Calculated properties

GeS2 with an amorphous structure, reaction Ge-S + NH3 → Ge-NH2 + H-S of one molecule with one Ge-S bond, at one 2.21 Å bond picked as typical, with the attacked Ge bonded to 4 S, and the leaving S to 2 Ge at an angle of 99° to the bond; transition-state theory on r2SCAN+rVV10 (remark: not checked against measurements; a learned potential made the glass; no tunnelling or back reaction); log₁₀ A (pre-exponential factor A in s⁻¹, with zero-point correction, 900 °C) 13.4